{"compound": "NaTl2BiF6", "space_group": "C2/c", "method": "HSE06 hybrid DFT", "theoretical band gap [eV]": 5.16}
{"compound": "monoclinic CrWO4", "space_group": "#12", "method": "r2SCAN meta-GGA", "density ρ [g/cm3]": 7.95, "energy relative to the most stable decomposition products [meV per atom]": -24, "E_coh [eV/atom]": 6.15}
{"compound": "cubic MoSCl", "space_group": "#216", "method": "r2SCAN+rVV10", "density ρ [g/cm3]": 4.76, "energy relative to the most stable decomposition products [meV per atom]": -40, "E_coh [eV/atom]": 4.60}
{"compound": "tetragonal K2CuMnFeS4", "space_group": "#93", "method": "r2SCAN meta-GGA", "formation energy [eV/atom]": -1.04}
{"compound": "trigonal Rb2Au2Sb", "space_group": "#164", "method": "r2SCAN meta-GGA", "theoretical band gap [eV]": 1.56}
{"compound": "tetragonal Mn3Fe2Ga", "space_group": "#109", "method": "r2SCAN meta-GGA", "magnetization M [μB per atom]": 0.00}
{"compound": "orthorhombic PrFe2B6", "space_group": "#65", "method": "DFT (PBE)", "cell volume per atom [Å3/atom]": 9.5}
{"compound": "O3-NaCrO2", "method": "r2SCAN+U", "theoretical direct gap E_g^dir [eV]": 3.41}
{"compound": "tetragonal Cu2AlTe2I", "space_group": "#119", "method": "r2SCANh", "formation energy [eV/atom]": -0.42}
{"compound": "hexagonal Cs2BaAsI", "space_group": "#194", "method": "DFT (PBE)", "density ρ [g/cm3]": 3.23, "energy relative to the most stable decomposition products [meV per atom]": 163, "E_coh [eV/atom]": 2.45, "Fermi-level density of states [per eV per atom]": 0.19}
{"compound": "triclinic Cu2BH3S4", "space_group": "#1", "method": "an optimally tuned hybrid (PBE-based, with a spin-orbit correction)", "theoretical lowest direct band gap minus fundamental band gap from the optimally tuned hybrid [eV]": 0.29}
{"compound": "RbBiClF6", "space_group": "Cm", "method": "r2SCAN meta-GGA", "cell volume per atom [Å3/atom]": 23.1}